First-principles data

At the SevenNet-l3i5 (machine-learned potential) level, AsVZr (I4/mmm, No. 139) shows a bulk elastic modulus of 161 GPa.
At the HSE06+D3(BJ) level, PtSe3TeTi (P3m1, No. 156) shows a bulk elastic modulus of 55 GPa.